Task: estimate the DFT-PBE result for V_S^0 (site 3 of 4) in SiGe3S8 (C2) (24-atom cell, from the pure elements).
Answer: formation enthalpy 1.57 eV